Task: estimate the r2SCAN+rVV10 on r2SCAN geometries result for an extra Rh atom in amorphous SiO2 (charge 0, mean over cells) (remark: not checked against measurements; a learned potential made the glass).
Answer: migration energy barrier to a distance of 10 Å, referenced to the lowest site 1.17 eV

Q: What does r²SCAN give for a single N-for-O substitution in a low-density model of amorphous InGaZnO4 at 5.53 g/cm³ (O site with d(O–Ga) = 1.90 Å and d(O–In) = 2.25, 2.25, 2.32 Å in the defect-free cell) (remark: a learned potential made the glass; not checked against measurements, and a related check on crystals missed; one site in one model)?
A: The energy change on filling the oxygen vacancy from ½N2 (charge 0 before and -1 after, Fermi level at the conduction band edge, negative if favourable) is 1.82 eV and the energy change on filling the oxygen vacancy from ½N2 (charge +2 before and -1 after, Fermi level at the conduction band edge, negative if favourable) is 1.51 eV.

Q: What does ωB97X-D3(BJ) give for gaseous VMe⁺ (quartet, cation of: methylvanadium) (remark: a structure keeps a stray imaginary mode)?
A: The V-C internuclear distance is 2.033 Å.

Q: What does HSE06 on r2SCAN geometries give for an O atom (bonded to 2 In and 1 Ga; 3.13 Å from the defect) at an O vacancy holding two H (charge +2; as one H on metal and a hydroxyl; the missing O was bonded to 1 In and 3 Zn; nearest metals Zn at 2.0 Å, Zn at 2.0 Å, In at 2.1 Å, Zn at 2.4 Å and Zn at 3.6 Å) in amorphous In-Ga-Zn oxide (In:Ga:Zn = 1:1:2) (remark: such values missed their lab check; a learned potential made the glass)?
A: The C_Q(¹⁷O) is 6.39 MHz.

Q: What does ωB97M-V//r2SCAN+rVV10 give for the etch step *OH + *OH → *O + H2O(g) (H2O forming from OH and a neighbouring OH; once the site has reacted with 2 HF) on unmodified α-Al2O3(0001) surface (1.37 nm^2 surface supercell) (remark: not checked against measurements; the initial surface may have a lower form)?
A: The reaction energy to the separated products is 2.91 eV and the reaction energy with the products still adsorbed is 1.55 eV.

Q: What does LC-ωPBE-D3(BJ)/SMD//B3LYP-D4 give for the aqueous cleavage of the Si-Si bond of Si(SiH3)(CH3)(OH)-SiH3 (a cluster model of silicon with carbon) by HF (3 additional explicit water molecules, 1 M etchant, direct pathway without an adduct, not the lowest path found) (remark: this method missed its lab check)?
A: The Gibbs energy of activation at 25 °C taken as the largest increase from the reactants or any preceding minimum is 108.9 kJ/mol.

Q: What does r2SCAN+rVV10 give for an O vacancy near the interface of orthorhombic HfO2(100) on amorphous SiO2 (0.7 Å into the orthorhombic HfO2 from interface 1, total charge 0, reaction: among the atoms of the O vacancy + H2, a step that breaks O-Si and forms Hf-O and Hf-H) (remark: one path at one site in one model; not checked against measurements)?
A: The EFS − E(site⁰) − E(H2, gas) is -1.54 eV.

Q: What does ωB97X-D3(BJ) give for the product complex for the gas-phase ligand-exchange reaction WO2Cl2 + Si2H6 → WH(O)2Cl + SiH3SiH2Cl (S = 0)?
A: The Si–Cl separation for the bond created by the reaction is 2.11 Å and the Si-Cl Mayer bond order (bond formed by the reaction) is 0.94.

Q: What does harmonic transition-state theory on RPBE//rev-vdW-DF2 give for the surface dissociation step CC(O)CCO(ad) → 2 CCO(ad) on molybdenum(321)?
A: The log10 of the forward rate coefficient in s⁻¹ at 200 °C is 4.5, the log10 of the forward rate coefficient in s⁻¹ at 300 °C is 6.2, the log10 of the forward rate coefficient in s⁻¹ at 400 °C is 7.4 and the lg(k_rev/s⁻¹) at 300 °C, site-normalised, unit coverages is 0.2.

Task: estimate the r2SCAN+rVV10 result for OH on Si(100)-(2×1) with each dimer atom capped by a single F (coverage 0.85 per nm², reacted: its O on 2 Si, inserted into a surface bond, and in the surface 1 Si-Si bond opened) (remark: not checked against measurements; electrons probably enter the slab's conduction band, so it's sensitive to the cell and method; other products may be lower).
Answer: reactive adsorption energy from the gas (negative if exothermic) -3.33 eV

Task: estimate the r2SCAN+rVV10 result for atomic F adsorbed on α-quartz SiO2(0001) with 9.7 F per nm² (at an adsorbate coverage of 0.70 per square nanometre) (remark: a bond of the surface opens).
Answer: Bader net charge on the adsorbed molecule or its fragments -0.85 e, adsorption-induced vacuum level shift 0.02 eV and absolute net spin population of the adsorbate from Hirshfeld analysis 0.00 μB

Q: What does r2SCAN+rVV10 give for PH3 adsorbed on hydroxylated monoclinic HfO2(-111), with 2.3 terminal OH, 2.3 bridging OH and 2.3 H2O per nm² (coverage 0.76 per nm², intact) (remark: not checked against measurements)?
A: The E_ads (negative for stable adsorption) is -0.67 eV.

Task: estimate the r²SCAN result for iron at the indium position (Fe_In) in c-indium oxide (In site with S6 symmetry, neutral charge state, 5 unpaired electrons).
Answer: on-site spring constant k_min of iron in the most compliant direction 7.7 eV/Å², on-site force constant of Fe along the intermediate principal axis 12.1 eV/Å² and largest eigenvalue of the on-site force-constant matrix of Fe 12.1 eV/Å²

Task: estimate the ωB97M-V//ωB97X-D3(BJ) result for the gas-phase EI fragmentation TaCl3Br2 + e⁻ → [TaCl3Br]⁺ + Br + 2e⁻ (remark: not checked against measurements).
Answer: 0 K thermochemical threshold energy 9.92 eV

Q: What does LAK on r2SCAN geometries give for an O atom (bonded to 4 In; 3.93 Å from the defect) at an O vacancy holding one H (charge -1; as H on metal; the missing O was bonded to 3 In and 1 Zn; nearest metals In at 1.7 Å, In at 2.3 Å, In at 2.5 Å, In at 2.5 Å and Zn at 3.5 Å) in amorphous In-Zn-O with In:Zn = 1:1 (remark: such values missed their lab check; a learned potential made the glass; it may ionize in a larger cell; metals trap two of the electrons, and in HSE06 such forms are almost never as stable as charge +1)?
A: The C_Q(¹⁷O) is -1.28 MHz.

Q: What does scalar-relativistic ωB97M-V give for an isolated pair of neutral Cu and Sb atoms (lowest electronic state found, classical scattering by the repulsive part of the potential, by centre-of-mass energy) (remark: not checked against measurements)?
A: The transport cross section at 100 eV is 4.37 Å², the transport cross section at 300 eV is 2.82 Å², the transport cross section at 1000 eV is 1.54 Å² and the transport cross section at 3000 eV is 0.817 Å².

Task: estimate the rev-vdW-DF2 result for solid Zr(C16H34N2O2)2 (C16H34N2O2 has SMILES CN(CCN(C)CC([O-])C(C)(C)C)CC([O-])C(C)(C)C) (molecular crystal, SG P-1, 2 f.u./primitive cell, disordered structure treated as ordered) (remark: this method missed its lab check on differences between like compounds; this functional's sublimation energies depend on the pseudopotentials).
Answer: ΔE_sub (static, no vibrations) 161.7 kJ/mol, molar enthalpy of sublimation at T = 298 K, taken as the electronic sublimation energy minus 2RT 156.8 kJ/mol, energy required to separate the crystal into isolated molecules frozen at their crystal geometry 166.2 kJ/mol and conformational energy change from the in-crystal to the relaxed gas-phase geometry -4.5 kJ/mol

Q: What does PBEsol give for nitrogen interstitial at an edge dislocation with Burgers vector b = 1/2⟨110⟩ in aluminum (Al) in Fm-3m (b = 1/2⟨110⟩, line direction ⟨112⟩, slip plane (111), defect spacing of 9.8 Å along the line)?
A: The shortest interatomic distance to N at the core is 1.89 Å, the Loewdin partial charge of the nitrogen atom at the dislocation core is -0.91 e, the distance from the dislocation core center to the most stable site is 2.7 Å and the excess Voronoi volume of the lowest-energy site, evaluated in the undecorated dislocation core is 5.7 %.

Q: What does transition-state theory on optB88-vdW//r2SCAN+rVV10 give for the reaction Zr(NMe2)4 → C8H23N4Zr* + H* (by C-H scission; Zr(NMe2)4 = tetrakis(dimethylamido)zirconium) on clean copper (111) surface (0.88 nm² supercell, gas pressure 10 Pa) (remark: r2SCAN+rVV10 missed its lab check on sticking probabilities; crowded by its periodic images; with estimated vibrations)?
A: The Arrhenius activation energy at 250 °C, relative to the adsorbed state is 0.68 eV, the log10(k/s⁻¹) from the adsorbed state at 250 °C is 7.7, the log kb (base 10, backward reaction, s⁻¹) at 250 °C is 11.5 and the log10 of the reaction probability per surface collision at 250 °C is -0.1.

Task: estimate the scalar-relativistic r2SCAN result for an isolated neutral Br–In atom pair (lowest-lying state found, taken as positive with the positive pole at In).
Answer: dipole moment μ at an interatomic distance of 0.3 Å 0.41 D, dipole moment μ at an interatomic distance of 0.35 Å -1.64 D, dipole moment μ at an interatomic distance of 0.4 Å 3.00 D, dipole moment μ at an interatomic distance of 0.45 Å -2.78 D, dipole moment μ at an interatomic distance of 0.5 Å -3.06 D and dipole moment μ at an interatomic distance of 0.6 Å -0.65 D

Task: estimate the r2SCAN ΔSCF on r2SCAN+rVV10 geometries result for an O atom (bonded to N) of intact adsorbed N2O on adsorbate-free Rh(111) (surface concentration Γ = 1.01 nm⁻²) (remark: at best metastable, as a reacted form is lower).
Answer: O 1s binding energy (referenced to the Fermi level, calibrated to one measured line) 530.60 eV

Q: What does PBEsol give for Al0.75Sc0.25N (wurtzite), Zr content 12.5% of cation sites, compensating cation vacancies 4.17% of cation sites (no applied stress, one quasirandom Al28Sc12Zr6N48 supercell, single-domain homogeneous reversal by way of the h-BN-type structure) (remark: the same calculation in r2SCAN+rVV10 missed its lab check; real films switch at far lower fields)?
A: The theoretical intrinsic coercivity from the steepest slope of the polarization-reversal path, forward is 6.5 MV/cm and the intrinsic coercive field for backward switching, from the steepest slope of the energy path is 4.9 MV/cm.

Task: estimate the r²SCAN result for O_i defect in amorphous In-Ga-Zn oxide, cation ratio In:Ga:Zn = 3:1:2 (site with a peroxide configuration at q = 0, O–Ga = 1.89 Å and O–In = 2.25 Å on one O, O–In = 2.29 and 2.31 Å on the other) (remark: a learned potential made the glass; not checked against measurements, and a related check on crystals missed; a single hole may be bound too weakly; one site in one model; a lower form of another sort isn't counted; the holes would rather be in the valence band).
Answer: charge-state transition level (1-/2-) under the CBM 1.32 eV and charge-state transition level (1-/2-) referenced to the VBM -0.25 eV

Task: estimate the RPBE at r2SCAN's lattice result for a vacancy–hydrogen defect pair (Va_N–H_i) in β-silicon nitride (charge -3, Cs symmetry, local vibrational mode: the 2nd highest of 2, a bend or wag of H across its bond to Si, in a phonon gap) (remark: its lab check passed, but had no case like this).
Answer: vibrational frequency in the harmonic approximation 772 1/cm

Task: estimate the r2SCAN+rVV10 result for perovskite-phase CaTiO3 (coherent (001) film in the Pm phase at -1% in-plane strain) (remark: not checked against measurements).
Answer: O character of the VBM 0.95, titanium character of the conduction-band-edge states 0.93 and oxygen character of the conduction-band-edge states 0.06

Q: What does ωB97M-V/SMD//B3LYP-D4 give for the aqueous cleavage of the Si-N bond of SiF3-NHSiH3 (a cluster model of silicon nitride) by water (helped by NH4⁺) (3 additional explicit H₂O, etchant at 1 mol L⁻¹, associative reaction path) (remark: this method missed its lab check; no saddle was found, so a constrained structure stands in for it)?
A: The ΔG(isolated reactants → Si–N cleavage TS4) at 25 °C is 4.5 kJ/mol.

Task: estimate the LDA result for wurtzite AlN alloyed with Zn and W at 6.25% and 2.08% of the cation sites, respectively (fully relaxed, one Al44Zn3WN48 SQS, lowest unconstrained polarization switching pathway found for 48 f.u.) (remark: not checked against measurements).
Answer: barrier height for polarization switching 80.0 meV per formula unit

Q: What does r2SCAN+rVV10 give for a ferroelectric o-phase (Pca21) Hf0.5Zr0.5O2 (001) layer between two grounded W (110) contacts (8 cation planes thick, ordered alloy, bcc W strained to fit the film, abrupt single-domain model, polarization counted from cubic fluorite, with 1/6 O removed for each outermost cation at its top interface, polarized away from the top interface, planes counted from the interface that the polarization points away from) (remark: not checked against measurements)?
A: The electronic density of states D(EF) in cation layer 1 is 0.12 per eV per cation, the electronic density of states D(EF) in cation layer 2 is 0.0064 per eV per cation, the electronic density of states D(EF) in cation layer 3 is 0.00031 per eV per cation, the electronic density of states D(EF) in cation layer 4 is 2.6e-05 per eV per cation, the electronic density of states D(EF) in cation layer 5 is 5e-05 per eV per cation and the electronic density of states D(EF) in cation layer 6 is 0.00060 per eV per cation.

Q: What does r2SCAN+rVV10 with PBEsol's Born charges and ε∞ give for r-TiO2 (rutile phase) ((001) film at +1% biaxial strain, space group I212121, the ideal rutile cell's axes a ≤ b, single domain at 0 K and fixed strain) (remark: this method missed its lab check; its symmetry isn't settled; undoped rutile TiO2 comes out much too soft)?
A: The out-of-plane dielectric constant between fields of ±1 MV/cm is 363, the out-of-plane polarization change ΔP⊥ under an applied field of 1 MV/cm is 32.05 μC cm⁻² and the stored energy density at an out-of-plane field of 1 MV/cm is 13.28 J/cm³.

Task: estimate the PBEsol result for Sc-Nb co-doped m-ZrO2 (P21/c), 12.5 cat% Sc and 12.5 cat% Nb (fully relaxed, single Zr24Sc4Nb4O64 SQS) (remark: not checked against measurements).
Answer: smallest of the three pseudocubic lattice parameters 5.095 Å, second-longest pseudocubic lattice parameter 5.181 Å and max(apc, bpc, cpc) 5.268 Å

Task: estimate the HSE06 result for boron at the magnesium position (B_Mg) in magnesium oxide (MgO) (charge state -1, B relaxed off-center).
Answer: on-site spring constant k_min of boron in the most compliant direction 8.4 eV/Å², on-site force constant of B along the intermediate principal axis 8.4 eV/Å² and largest eigenvalue of the on-site force-constant matrix of B 26.1 eV/Å²

Task: estimate the LAK on r2SCAN geometries result for an O atom (bonded to 1 In and 3 Zn; 3.68 Å from the defect) at interstitial H (charge -1; as a hydroxyl; nearest metals Zn at 2.4 Å, Zn at 2.5 Å, In at 2.6 Å, In at 2.6 Å and In at 3.1 Å) in amorphous In-Ga-Zn oxide (In:Ga:Zn = 5:1:6) (remark: such values missed their lab check; a learned potential made the glass; it may ionize in a larger cell; metals trap two of the electrons, and in HSE06 such forms are almost never as stable as charge +1; includes a lasting rearrangement of the glass).
Answer: C_Q(¹⁷O) 2.49 MHz